First-principles data

| Compound | Space group | System | Functional | Surface formation energy [J/m^2] |
|---|---|---|---|---|
| AlGaP₂ | #160 | (112̄0) surface plane, 9.6 Å film | DFT-PBEsol | 0.95 |
| Ga2Al2As3Sb | R3m | (11-20) surface, 10.2 Å film | DFT-PBEsol | 0.67 |